Computed values

With r2SCAN meta-GGA, we obtain for cubic ordered GaAs0.25P0.75 (No. 215) a C11 of 136 GPa, a C12 of 57.9 GPa and a C44 of 69.6 GPa.